DFT results

tetragonal SrMgVO4 (strontium magnesium vanadium oxide) (space group I4mm, no. 107) by PBE -> lattice parameter a 3.752 Å, unit-cell parameter c 12.13 Å, calculated density 4.413 g/cm3, average nearest-neighbor distance ⟨dNN⟩ 1.970 Å, minimum first-shell distance around O 1.847 Å, maximum first-shell O–neighbour separation r_max 2.009 Å
TaNb5AsP5 (space group Cm), +0.75% biaxial strain in the (010) plane by PBEsol -> maximum first-shell Nb–neighbour separation r_max 2.603 Å, (010) out-of-plane strain -0.615 %
rhombohedral Sc6InN7 (scandium indium nitride) (space group R-3m, no. 166) by r2SCAN -> computed smallest valence-to-conduction band gap at the same k-point 1.584 eV
rhombohedral Au4GaPb intermetallic (space group R3, no. 146) by PBEsol -> formation enthalpy -0.01 eV per atom